amorphous In2O3, In atom (bonded to 5 O; 3.99 Å from the defect) (the higher in shift of 2 such) at an O vacancy (charge 0; the missing O was bonded to 4 In; nearest metals In at 2.0 Å, In at 2.0 Å, In at 2.4 Å, In at 2.7 Å and In at 4.0 Å); r2SCAN meta-GGA (remark: not checked against measurements; a learned potential made the glass; it may ionize in a larger cell; with the core hole its sign may differ); initial-state In 1s binding-energy shift (relative to its element's mean in the defect-free film) 0.28 eV; initial-state In 1s binding-energy shift (relative to the same atom without the defect) 0.04 eV
a-InGaZnO4 model prepared by cooling at 270 K/ps, O atom (neighbours In at 2.06 Å (which has 5 O), In at 2.06 Å (5 O), In at 2.10 Å (5 O); 3.3 Å from the defect) at an O vacancy (charge 0; the missing O was bonded to 2 In and 1 Ga; nearest metals Ga at 1.6 Å, In at 1.7 Å, In at 2.5 Å, In at 3.5 Å and In at 3.5 Å); r2SCAN meta-GGA (remark: not checked against measurements; a learned potential made the glass; with the core hole its sign may differ); initial-state O 1s binding-energy shift (relative to its element's mean in the defect-free film) -0.34 eV; initial-state O 1s binding-energy shift (relative to the same atom without the defect) 0.26 eV